DFT results

1. (101)-oriented V₈Cr surface [I4/mmm]: DFT (r2SCAN) E_surf 2.61 J/m2
2. thallium carbodiimide (Tl₂CN₂) [P1̄]: G₀W₀@r²SCAN (with r²SCAN's spin-orbit coupling added) computed direct bandgap E_g,dir (G0W0 with SOC) 2.90 eV, computed difference between the direct and fundamental band gaps (G0W0+SOC) 0.36 eV
3. Sb₂(SO₃)₂(SO₄) [C2/c], (401̄) surface: DFT (r2SCAN) E_surf 0.20 J/m2
4. TiGeSi [Fdd2]: DFT (r2SCAN) heat of formation -0.43 eV per atom